Computed values

PBEsol+SOC predicts that PrIrGe in Pnma has a net moment of 0.7 μB per atom.

OFR2 gives face-centered cubic cobalt a net moment of 1.6 μB per atom. In experiments on it, the saturation moment per atom is 1.74 μB (fcc, saturation magnetization).

HSE06 predicts that a (001)-oriented FePt₂ surface in I4₁/amd (11.5 Å thin film) (remark: doubtful: the cells may be in different spin or electronic states, so their differences needn't come from the stated change) has a net moment of 1.4 μB per atom.

PBEsol gives a thin film exposing the (001) face of MoPt₆Ni₅ (t_film ≈ 11 Å, surface ∥ parent {110}_tet, Fe replacing the outermost Ni) a net moment of 0.6 μB per atom.

LDA gives MnGeS₄ in C2/m a net moment of 0.5 μB per atom.

HSE06 predicts that Co₄CuPt₃Ni₆ in P1 has a net moment of 1.0 μB per atom.

PBEsol gives Ti₆VFe₂Pt₃N₃ in C2/m (remark: doubtful: it relaxed to a cell whose proportions differ from the given one's by over 8%) a net moment of 0.1 μB per atom.

MS0 predicts that MnGe₂ in I4/mcm has a net moment of 0.7 μB per atom.

HISS gives BaIrSbO₆ in P312 a net moment of 0.2 μB per atom.

PBEsol gives a sheet of AuCoF6 in P-1 (1 layer) a net moment of 0.5 μB per atom.

PBEsol predicts that Ti₃IrCo₂ in P4/mmm has a net moment of 0.2 μB per atom.

LDA gives a (100) film of Sr2NiO3Cl (about 8 Å thick, with Mn for the outermost Ni) a net moment of 0.3 μB per atom.